Calculated properties

Task: estimate the DFT (LDA) result for rutile TiO$_2$ with 2 Al_Ti and 1 V_O per 16-f.u. cell (lowest arrangement found, (101) film strained 50% of the way to the lattice of RuO2, space group P1, the ideal rutile cell's axes, single domain at 0 K and fixed strain) (remark: the same calculation in r2SCAN+rVV10 missed its lab check; the rutile cell can't hold a distortion that may lower it; for one orientation of the dopants; the cell is polar, so this may be a frozen ferroelectric's response; undoped rutile TiO2 comes out much too soft).
Answer: effective out-of-plane k value over ±1 MV/cm 168, out-of-plane induced polarization at 1 MV/cm (stiffer sense) 14.60 μC/cm² and out-of-plane energy storage density at 1 MV/cm (stiffer polarity) 6.07 J/cm³

Q: What does DFT-r2SCAN give for a Ga atom (neighbours O at 1.83, 1.87, 1.99 and 2.12 Å; H at 1.65 Å; nearest metal Zn at 2.72 Å; 1.65 Å from the defect) at interstitial H (charge -1; as H on metal; nearest metals Ga at 1.7 Å, In at 2.1 Å, In at 2.4 Å, Zn at 2.8 Å and In at 3.0 Å) in amorphous oxide with a metal composition of In:Ga:Zn = 1:2:1 (remark: not checked against measurements; a learned potential made the glass; usually not the lowest form at this charge; includes a lasting rearrangement of the glass; without the cell's charged background, about 0.2 eV higher per unit of positive charge; with the core hole its sign may differ)?
A: The initial-state gallium 1s core-electron binding energy minus its mean value in the film without defects is -0.14 eV and the initial-state gallium 1s core-electron binding energy minus that of the same atom without the defect is -0.07 eV.

Task: estimate the RPBE//rev-vdW-DF2 result for SiH$_2$F$_2$ on Mo(321) (remark: the same calculation in rev-vdW-DF2 missed its lab check; some starts fell apart, so it may be short-lived).
Answer: adsorption energy E$_{ads}$ (negative = bound) -1.35 eV and E$_{form}$ (ref. HF(g), SiH$_4$(g), H$_2$(g)) -3.57 eV

Q: What does RPBE//rev-vdW-DF2 give for BF adsorbed on Pt(111) (remark: the same calculation in rev-vdW-DF2 missed its lab check)?
A: The E$_{form}$ (ref. BH$_3$(g), HF(g), H$_2$(g)) is -3.06 eV.

Task: estimate the RPBE on rescaled rev-vdW-DF2 geometries result for Rh_Si in TiSi$_2$(111) (C54 phase, Si termination, depth 3.1 Å) (lattice constants ordered a < b < c) (remark: the same calculation in rev-vdW-DF2 missed its lab check on pure metals; the clean surface is partly reconstructed).
Answer: ΔE$_{sub}$ (Rh from Rh(s), Si to Si(s)) 0.10 eV and impurity segregation energy, E(this site) − E(same site type 4.4 Å deep) -0.29 eV

Task: estimate the optB88-vdW//rev-vdW-DF2 result for adsorbed CH$_3$CH(CH$_3$)NC(CH$_2$)NCH(CH$_3$)CH$_3$ on Ni/Si-terminated NiSi(111) (remark: the same calculation in rev-vdW-DF2 missed its lab check).
Answer: E$_{form}$ (ref. CH$_4$(g), NH$_3$(g), H$_2$(g)) 5.18 eV

Task: estimate the r2SCAN-D4//ωB97X-D3(BJ) result for the gas-phase dissociative electron attachment e⁻ + MoHF2 → MoF2⁻ + H (remark: not checked against measurements; a ground state's spin is unsure).
Answer: E$_{th}$ (thermochemical, 0 K) 1.31 eV

Task: estimate the optB88-vdW//rev-vdW-DF2 result for PtCl(CO)$_2$ on the Si-terminated PtSi(011) surface (axes b < a < c) (remark: the same calculation in rev-vdW-DF2 missed its lab check; a bond is so stretched that an adsorbate may be little more than its pieces; some starts fell apart, so it may be short-lived).
Answer: E$_f$ [Pt(s)/CH$_4$(g)/H$_2$O(g)/HCl(g)/H$_2$(g) references] 2.62 eV

Q: What does r2SCAN+SOC give for CsCl-type MgPd (space group Pm$\bar{3}$m) (relaxed using the r2SCAN functional) (remark: the lattice has imaginary phonons at 295 K in one or more functionals)?
A: The Fermi velocity averaged over the Fermi surface is 9.80 ×10⁵ m/s.

Q: What does r2SCAN+rVV10 give for initially bare InP(110), after adsorbing 8.2 HF per nm² (1.47 nm² cell) (remark: a rebuilt layer, which a real surface needn't reach; from a provisional projection)?
A: The avg. ICOHP (P–In back bonds, intact), before modification, surface P binding 2 added H is -5.07 eV and the ⟨ICOHP⟩ of intact P–In backbonds, after modification, surface P with 2 added H is -4.74 eV.

Q: What does PBEsol ΔSCF on r2SCAN+rVV10 geometries give for a C atom (in C4H8O; bonded to 2 H and 2 C; one of 2 alike) of reacted butanal (turned into C4H9O2 (with OH from the slab, on Si)) on α-cristobalite SiO$_2$(101) surface with 4.9 single silanol groups per nm² (0.61 nm⁻² coverage) (remark: not checked against measurements; other products may be lower)?
A: The core-level C 1s binding-energy shift (relative to C bonded to 2 H and 2 C in gaseous butanal, 1.52 and 1.52 Å from its heavy neighbours) is -0.79 eV.

Task: estimate the ωB97X-D3(BJ) result for the activated complex of the bimolecular gas-phase abstraction in which ZrF$_4$ and CH$_3$ react to form ZrF$_3$ and CH$_3$F (doublet PES).
Answer: imaginary frequency ν‡ (absolute value) 1121 cm^-1, length of the extra zirconium-carbon bond connecting the two reaction partners 3.42 Å, Mayer bond order for the additional inter-reactant Zr-C bond 0.34, Hirshfeld fragment charge (first reactant) -0.21 e and net spin population on the first reactant fragment 0.66

Task: estimate the optB88-vdW//rev-vdW-DF2 result for the reaction SiH3Br* → SiH3* + Br* on Si-terminated TaSi2(10-12) (remark: the same calculation in rev-vdW-DF2 missed its lab check; it probably has a faster way to split).
Answer: intrinsic activation energy of the surface step, from the adsorbed reactant 0.35 eV and transition-state level on the energy profile, with the gas-phase reactant as zero -0.08 eV

Task: estimate the ωB97M(2)//PBE0-D3(BJ) result for the gas-phase reaction Ge(iPr)4 → Ge(iPr)3 + iPr.
Answer: bond dissociation enthalpy at 298 K 306.4 kJ mol⁻¹

Task: estimate the r2SCAN on r2SCAN+rVV10 geometries result for a C atom (in C3H7Cl2Si; bonded to 3 H and C) of reacted Si(nPr)Cl3 (split into C3H7Cl2Si (on Cu) and Cl (on Cu)) on bare Cu(111) surface (1.14 nm⁻² coverage) (remark: other products may be lower).
Answer: ground-state Bader charge of C -0.03 e

Q: What does ωB97X-D3(BJ) give for gaseous InBr3⁻ (doublet, anion of: indium tribromide)?
A: The zero-point energy is 0.051 eV.

Task: estimate the transition-state theory on r2SCAN+rVV10 result for the reaction Ti-O + NH3 → Ti-NH2 + H-O of one molecule with one Ti-O bond in amorphous TiO$_2$ network (one bond chosen for product stability, 1.79 Å long, coordination 5 O at the attacked Ti and 2 Ti at the leaving O, angle at that O 138°) (remark: not checked against measurements; a learned potential made the glass; other bonds change too; may be several orders of magnitude too high; the search is unsure in glasses with a metal; the attacked bond doesn't fully break; no tunnelling or back reaction).
Answer: log₁₀ of the elementary-step rate constant in s⁻¹ once the molecule has reached the bond, at 25 °C -12.9 and log10 of the number of reactions per bond per second at 25 °C when equilibrated with the gas at 1 bar -12.9

Task: estimate the vdW-DF2 result for fluorine atom bound to the bare ruthenium(0001) surface (adsorbate density 0.99 nm^-2) (remark: the same calculation in r2SCAN+rVV10 missed its lab check).
Answer: adsorption energy (negative if bound) -4.03 eV and E$_{ads}$ (vs. ½ F$_2$) -3.11 eV

Task: estimate the PBEsol on r2SCAN+rVV10 geometries result for an unsupported ($\bar{1}$11) nanosheet comprising 6 cationic layers of m-ZrO$_2$ (P21/c) (bare, doped with 1 Si for Zr per 44 Å² cell, dopants in the second cation layer) (remark: not checked against measurements).
Answer: ΔE$_{sol}$ (reactant α-cristobalite, product m-ZrO$_2$) 1.880 eV per Si and change in E$_{vac}$(dopant side) − E$_{vac}$(far side) due to doping -0.13 eV

Q: What does B2GP-PLYP-D3(BJ)//ωB97X-D3(BJ) give for the gas-phase dissociation SbCl2(OEt) → SbCl2 + OEt (remark: not checked against measurements; a structure keeps a stray imaginary mode)?
A: The bond dissociation energy at 0 K is 3.17 eV.

Q: What does r2SCAN with HSE06 band edges give for a $\mathrm{Ag_{Zr}}$ center in ferroelectric orthorhombic zirconium(IV) oxide (under the most favourable growth conditions for the dopant, Δμ_Ag = 0 eV and Δμ_Zr = -8.99 eV relative to the elemental phases) (remark: not checked against measurements)?
A: The formation energy at the VBM for charge state +1 is 3.07 eV, the formation energy at the VBM for charge state 0 is 3.85 eV, the formation energy at the VBM for charge state -1 is 5.16 eV, the formation energy at the VBM for charge state -2 is 7.17 eV, the formation energy at the VBM for charge state -3 is 10.08 eV and the defect formation energy E^f for a mid-gap Fermi level is 1.67 eV.

Q: What does RPBE ΔSCF on r2SCAN+rVV10 geometries give for a C atom (bonded to H, 2 C and Mn; C-C 1.41 to 1.43 Å, C-Mn 2.14 Å; one of 2 alike) of gaseous tricarbonyl(methylcyclopentadienyl)manganese (Mn(MeCp)(CO)3) (in the isolated-molecule limit) (remark: its lab check passed, but lacked some of these elements)?
A: The C 1s binding energy (referenced to the vacuum level, calibrated to one measured line) is 290.89 eV and the carbon 1s core-electron binding energy shift (ΔCEBE) from C bonded to 4 H in gaseous CH$_4$ is 0.05 eV.

Q: What does DFT-HSE06 give for a $\mathrm{V_{O}}$ center in hafnon (hafnium(IV) silicate) (net spin moment: 0 μB for charge +2, 1 μB for charge +1) (remark: one charge is never the lowest (negative U); one vibration describes it poorly; such values missed their lab check)?
A: The Huang–Rhys S of the final charge state +2 after a vertical transition at the geometry of charge state +1 is 38, the effective phonon energy at charge +2, +2/+1 configuration coordinate is 68 meV, the Huang–Rhys S of the final charge state +1 after a vertical transition at the geometry of charge state +2 is 46, the effective phonon energy at charge +1, +2/+1 configuration coordinate is 43 meV, the free-to-bound emission linewidth at 0 K (electron capture in charge state +2) is 0.41 eV and the 0 K emission peak width (FWHM) for capture of a VBM hole by the +1 charge state is 0.56 eV.

Task: estimate the r2SCAN-D4//ωB97X-D3(BJ) result for the gas-phase dissociative electron attachment e⁻ + MoCpH(CO) → MoH(CO)⁻ + Cp (remark: not checked against measurements; a ground state's spin is unsure).
Answer: E$_{th}$ (thermochemical, 0 K) 2.68 eV